Al4PAs3 (Pmm2, No. 25), P_As[0] defect (site 1 of 2), 32-atom cell, from the pure elements / DFT (r2SCAN) / E_f: -0.2 eV
hafnium(IV) selenide (P63/mmc, No. 194), two-dimensional structure, 3 layers / DFT (LDA) / electron affinity: 5.9 eV
Au5Cd8 (I-43m), neutral Cd vacancy (11-fold site), 26-atom cell, Cd-rich / PBE+D3(BJ) (remark: doubtful: it includes the strain energy of another functional's geometry) / E_f: 0.7 eV
Ge2Si5 (Imm2), neutral Cu interstitial, 28-atom cell / DFT (PBEsol) / greatest distance moved by any host atom: 0.097 Å
BaSbBr (Fdd2, No. 43) / PW91 / V/N: 40 Å3/atom
tetra-auricupride (CuAu), Ag_Cu defect, 6.25% Ag / revPBE / DOS within ~0.4 eV of EF: 0.277 states/eV per atom
zinc silicon nitride (R3m, No. 160), (11-20)-oriented surface, 9.2 Å film / HSE03 / electron affinity: 3.9 eV
In2TeSe (Cm, No. 8), two-dimensional structure, 2 layers / HSE06@PBE / theoretical bandgap: 1.4 eV